crystal & system & theory & remark & result \\
\hline
pristine Ru(0001) & reaction Ru(EtCp)(NC4H4) → C11H12NRu* + H* (by C-H scission; Ru(EtCp)(NC4H4) = (ethylcyclopentadienyl)(pyrrolyl)ruthenium) at a full inhibitor layer of aniline (bound by aniline → C6H6N* + ½ H2; 1.9 per nm²), 1.57 nm² supercell, gas pressure 10 Pa & transition-state theory on optB88-vdW//r2SCAN+rVV10 & not checked against measurements; a spectator ligand has slipped on or left its metal; no path to this product was searched; the inhibitors move aside, over an unknown barrier; with estimated vibrations & log10 of the reverse rate constant in s⁻¹ (250 °C) 6.1 \\
the reaction SiHCl3* → SiCl3* + H* on Co/Si-terminated CoSi(100) precovered with 7.7 O per nm² & 1.17 nm² cell & RPBE//rev-vdW-DF2 & the surface itself rearranges; the layer rearranges into a lower form than its reference; an adsorbed state may be short-lived; it may split as it lands; the layer has a lower arrangement that the search missed; counts from the reactant's rearranged layer; the barrier may be too low, as DFT didn't follow the whole path; the reactant is unbound in this method, so this means little & activation barrier from the adsorbed reactant 0.73 eV \\
single Zn adatom on bare α-quartz SiO2(0001), closed by siloxane bridges & - & r2SCAN+rVV10 & - & distance to the nearest O atom (at the easiest hop's saddle) 3.58 Å; height above the clean surface's outermost atom (at the easiest hop's saddle) 3.21 Å; Bader charge (at the easiest hop's saddle) 0.03 e; magnitude of its Hirshfeld spin moment (at the easiest hop's saddle) 0.00 μB \\
lone cobalt adatom on suspended monolayer graphene with a single C vacancy whose 3 bordering atoms are all nitrogen substitutionals & - & RPBE on r2SCAN+rVV10 geometries & not checked against measurements; leaving the opening costs more & barrier to pass through the sheet from where it lands 1.78 eV \\